Calculated properties

orthorhombic ordered Mg₀.₈Cd₀.₂O in Immm, No. 71; SevenNet-0 (machine-learned potential); lowest zone-center optical phonon frequency (negative if imaginary) 81.59 cm^-1
orthorhombic ordered Sn₀.₅Ge₀.₅Se in Pmn2₁, No. 31; HSE06 hybrid DFT; calculated energy gap 1.09 eV
rhombohedral InCu₃O₂ in R3̄m, No. 166, (0001) surface, 9.7 Å film; RPBE; E_vac − EF 4.37 eV
matlockite (PbFCl), neutral interstitial H, 24-atom cell, from the pure elements; DFT (PBE); formation energy E_f 2.77 eV
HfO₂, (100)-oriented film, about 9 Å thick; DFT-LDA; calculated energy gap 3.26 eV
rhombohedral GeCrTe₃ in R3̄, No. 148, two-dimensional crystal, 1 layer; WC (remark: doubtful: it includes the strain energy of another functional's geometry); E_form -0.08 eV/atom
beta-Mg₂Si, (110) surface, 6.7 Å film; r2SCAN+D3(BJ); IP 4.13 eV
InGaAlSb3 in Cm, (010) surface, 19.9 Å film; DFT (PBEsol); conduction band minimum below the vacuum level 4.06 eV